Calculated properties

We ran BEEF-vdW on Sr2PdAg in P2_1/m and found that its density of states within about 0.4 eV of the Fermi level is 0.484 states/eV per atom.
When Nb2CrMn in P4/mmm is calculated with LDA, the density of states within about 0.4 eV of the Fermi level is 0.742 states/eV per atom.